bixbyite In2O3 (Ia-3), vacancy–gallium defect pair (V_In–Ga_In), charge 0, spin 1/2, on the In site with 6 O at a mean 2.19 Å and the In site with 6 O at a mean 2.19 Å, about C1 symmetry, nucleus: In with 6 O at 2.13 to 2.44 Å, 3.28 Å from the atom with the most spin
functional: r2SCAN on HSE06 geometries
remark: the isotropic part lacks core polarization
Fermi contact hyperfine parameter a of ¹¹⁵In: -39.0 MHz
anisotropic ¹¹⁵In hyperfine interaction constant b (A∥ = a + 2b): 0.59 MHz

InGaZnO4 (P2/m), Al on Ga's site next to a vacancy of Ga, Ga and Zn ordered in rows, charge -2, spin 1/2, about Cs symmetry, nucleus: In with 6 O at 2.15 to 2.23 Å, 4.4 Å from the atom with the most spin, mean of 2 alike
functional: PBEsol on HSE06 geometries
remark: the isotropic part lacks core polarization
Fermi contact hyperfine parameter a of ¹¹⁵In: -11.5 MHz
anisotropic ¹¹⁵In hyperfine interaction constant b (A∥ = a + 2b): 0.54 MHz

Si, indium–vacancy pair (V_Si–In_Si), charge -2, spin 1/2, about C2h symmetry, nucleus: In with 6 Si at 2.81 to 2.83 Å, part of the defect, 2.83 Å from the atom with the most spin
functional: DD-PBE0 on HSE06 geometries
remark: the isotropic part lacks core polarization
Fermi contact hyperfine parameter a of ¹¹⁵In: -230 MHz
anisotropic ¹¹⁵In hyperfine interaction constant b (A∥ = a + 2b): 2.61 MHz